[r2SCAN+U] KTiF4 (Pnma, #62): mean Bader basin volume (K) = 19.2 Å³, mean Bader basin volume (Ti) = 8.1 Å³, mean Bader basin volume (F) = 15.7 Å³
[DFT (r2SCAN)] Sc2NbRh5B2 (P4/mbm, #127): mean Bader basin volume (Sc) = 9.9 Å³, mean Bader basin volume (Nb) = 13.1 Å³, mean Bader basin volume (Rh) = 17.6 Å³, mean Bader basin volume (B) = 8.1 Å³
[DFT (r2SCAN)] Ba8RhPt2Au (P2/m, #10): mean Bader basin volume (Ba) = 41.7 Å³, mean Bader basin volume (Rh) = 47.8 Å³, mean Bader basin volume (Pt) = 48.3 Å³, mean Bader basin volume (Au) = 52.1 Å³
[r2SCAN+U+rVV10] TlMnH2Cl8 (C2/m, #12): mean Bader basin volume (Tl) = 17.7 Å³, mean Bader basin volume (Mn) = 9.5 Å³, mean Bader basin volume (H) = 2.9 Å³, mean Bader basin volume (Cl) = 30.0 Å³
[DFT (r2SCAN)] CaAg2Zn10 (Fmmm, #69): mean Bader basin volume (Ca) = 14.0 Å³, mean Bader basin volume (Ag) = 18.7 Å³, mean Bader basin volume (Zn) = 15.9 Å³
[DFT (r2SCAN)] Sc2RhB6 (Pbam, #55): mean Bader basin volume (Sc) = 9.3 Å³, mean Bader basin volume (Rh) = 14.2 Å³, mean Bader basin volume (B) = 8.9 Å³
[DFT (r2SCAN)] Sc3Pd12Bi (P4/mmm, #123): mean Bader basin volume (Sc) = 9.9 Å³, mean Bader basin volume (Pd) = 17.4 Å³, mean Bader basin volume (Bi) = 18.3 Å³
[DFT (r2SCAN)] V5Mo4Ni (P4/mmm): mean Bader basin volume (V) = 10.7 Å³, mean Bader basin volume (Mo) = 17.7 Å³, mean Bader basin volume (Ni) = 14.9 Å³
[DFT (r2SCAN)] CaSc2Pd9 (P4/mmm): mean Bader basin volume (Ca) = 11.3 Å³, mean Bader basin volume (Sc) = 9.9 Å³, mean Bader basin volume (Pd) = 18.1 Å³
[r2SCAN+U+rVV10] Tl3VBr7 (C2, #5): mean Bader basin volume (Tl) = 30.2 Å³, mean Bader basin volume (V) = 10.2 Å³, mean Bader basin volume (Br) = 34.2 Å³
[r2SCAN+rVV10] Sr2Pd3PtBi4 (P-4m2, #115): mean Bader basin volume (Sr) = 20.5 Å³, mean Bader basin volume (Pd) = 23.8 Å³, mean Bader basin volume (Pt) = 26.8 Å³, mean Bader basin volume (Bi) = 28.2 Å³
[DFT (r2SCAN)] Au4Si (Im-3m, #229): mean Bader basin volume (Au) = 21.7 Å³, mean Bader basin volume (Si) = 10.1 Å³
[r2SCAN+rVV10] Ag2PdCl5 (Cmcm, #63): mean Bader basin volume (Ag) = 19.9 Å³, mean Bader basin volume (Pd) = 14.0 Å³, mean Bader basin volume (Cl) = 26.6 Å³
[DFT (r2SCAN)] FeRh4ZnAl2 (P4/mmm, #123): mean Bader basin volume (Fe) = 9.9 Å³, mean Bader basin volume (Rh) = 18.8 Å³, mean Bader basin volume (Zn) = 10.3 Å³, mean Bader basin volume (Al) = 5.4 Å³
[DFT (r2SCAN)] Mg4Ag3Zn2 (C2/m, #12): mean Bader basin volume (Mg) = 6.4 Å³, mean Bader basin volume (Ag) = 27.5 Å³, mean Bader basin volume (Zn) = 25.2 Å³
[DFT (r2SCAN)] WRhIr2 (Amm2, #38): mean Bader basin volume (W) = 12.3 Å³, mean Bader basin volume (Rh) = 13.8 Å³, mean Bader basin volume (Ir) = 15.6 Å³